{"formula": "BaYPt2", "sg": "P4/mmm", "xc": "PET-OMAD-S (machine-learned potential)", "bulk modulus [GPa]": 75}
{"formula": "Cr-Ni-Cu compound CrNi9Cu2", "sg": "P4/mmm", "case": "neutral Cu antisite on the Ni site (site 1 of 4), 48-atom cell, from the pure elements", "xc": "MACE-MPA-0 (machine-learned potential)", "formation enthalpy [eV]": 0.39}
{"formula": "K3Cl2I", "sg": "P-3m1", "xc": "r2SCAN+D3(BJ)", "ΔEf [eV per atom]": -2.16}
{"formula": "Cu2MgSiTe3S", "sg": "Pc", "xc": "DFT-HSE06", "mass per unit volume [g/cm³]": 4.848, "average nearest-neighbor distance ⟨dNN⟩ [Å]": 2.381, "a-axis lattice constant [Å]": 6.839, "lattice parameter b [Å]": 7.139, "cell parameter along the c axis [Å]": 10.71, "conventional-cell β [degrees]": 128.9}
{"formula": "Fe-Co-Ni compound FeCoNi4", "sg": "P3m1", "case": "Ru dopant on a Fe site, 25% Ru", "xc": "r2SCAN+rVV10", "near-Fermi-level density of states (DOS, window half-width ≈ 0.4 eV) [states/eV per atom]": 1.054, "spin polarization P close to the Fermi level [%]": -68.75, "total spin moment per cell [μ_B]": 28.81, "maximum spin magnetic moment on a single atom [μ_B]": 2.892}
{"formula": "Co", "case": "(0001)-cut slab, about 10 Å thick, with Rh for the outermost Co", "xc": "MS1", "near-Fermi-level density of states (DOS, window half-width ≈ 0.2 eV) [states/eV per atom]": 0.962, "spin polarization P close to the Fermi level [%]": -6.42, "maximum spin magnetic moment on a single atom [μ_B]": 1.866}
{"formula": "Y4O", "sg": "Pm-3m", "xc": "DFT-r2SCAN", "near-Fermi-level density of states (DOS, window half-width ≈ 0.4 eV) [states/eV per atom]": 1.181}
{"formula": "SrMnNiGe2 (strontium manganese nickel germanide)", "sg": "I-4m2", "case": "(1 0 0) surface, 4.1 Å film", "xc": "DFT-r2SCAN", "magnetization M [μ_B/atom]": 0.84}